## H1 Mg1 P1 [C2]
r2SCAN shifted to the HSE06 gap results
n(0): 2.34
optical dielectric constant: 5.49
refractive index at 589 nm: 2.51
birefringence in the long-wavelength limit: 0.064
Δn(589 nm): 0.073
Abbe coefficient: 11

## Cr1 W3 [Fm-3m]
r2SCAN results
W 5d PDOS at EF (states/eV/W atom): 0.22
Cr 3d PDOS at EF (states/eV/Cr atom): 0.48

## Au1 Hf1 N1 Sc2 [P4/mmm]
r2SCAN results
volume: 17 Å^3/atom

## Sb2 Sn2 Te5 [P-3m1]
r2SCAN+rVV10 results
tin electric field gradient (Vzz): 0.141 ×10²¹ V/m²
Sn-site field-gradient asymmetry parameter: 0.00
antimony electric field gradient (Vzz): -1.11 ×10²¹ V/m²
Sb-site field-gradient asymmetry parameter: 0.00
Sb quadrupolar coupling magnitude: 14.6 MHz
highest Sb NQR frequency: 4.38 MHz

## Al3 Au2 Hf3 Rh1 [P-62m]
r2SCAN results
ε2^inter(3 eV): 17
ε2^inter(5 eV): 9.7

## Yb2MnH6 [Fm-3m]
r2SCAN results
shortest Mn–H bond length: 1.65 angstrom
shortest Yb–H bond length: 2.43 angstrom

## Bi1 Co1 Zr2 [P2_1/m]
r2SCAN results
Zr 4d PDOS at EF (states/eV/Zr atom): 0.67
Co 3d PDOS at EF (states/eV/Co atom): 0.53
Bi 6s PDOS at EF (states/eV/Bi atom): 0.009
Bi 6p PDOS at EF (states/eV/Bi atom): 0.14

## Ge2 Mg1 Ni3 [P6_3/mmc]
r2SCAN results
number of 3d electrons per nickel atom in filled states: 9.0
occupied Ni 3d band center relative to the Fermi level: -2.32 eV
number of 4s electrons per germanium atom in filled states: 1.5
occupied Ge 4s band center relative to the Fermi level: -9.69 eV
number of 4p electrons per germanium atom in filled states: 3.3
occupied Ge 4p band center relative to the Fermi level: -4.43 eV

## Sn5 Te7 [P-3m1]
r2SCAN+rVV10 results
Sn 5s PDOS at EF (states/eV/Sn atom): 0.28
Sn 5p PDOS at EF (states/eV/Sn atom): 0.12
Te 5s PDOS at EF (states/eV/Te atom): 0.011
Te 5p PDOS at EF (states/eV/Te atom): 0.51

## C16H13NO3S2 [P2_1]
r2SCAN+rVV10 results
b-axis electron effective mass: 3.8 m₀
electron effective mass me* at 3° from a: 26 m₀

## Ag2 Ca1 F8 Ga1 [P2/m]
r2SCAN results
silver electric field gradient (Vzz): -10.5 ×10²¹ V/m²
Ag-site field-gradient asymmetry parameter: 0.32
calcium electric field gradient (Vzz): 4.68 ×10²¹ V/m²
Ca-site field-gradient asymmetry parameter: 0.00
Ca quadrupolar coupling magnitude: 4.62 MHz
highest Ca NQR frequency: 0.990 MHz

## O6 Pu2 Tl1 [P312]
r2SCAN+U results
number of 6s electrons per thallium atom in filled states: 0.9
occupied Tl 6s band center relative to the valence band maximum: -5.87 eV
number of 6p electrons per thallium atom in filled states: 0.7
occupied Tl 6p band center relative to the valence band maximum: -3.90 eV
number of 6d electrons per plutonium atom in filled states: 1.4
occupied Pu 6d band center relative to the valence band maximum: -3.59 eV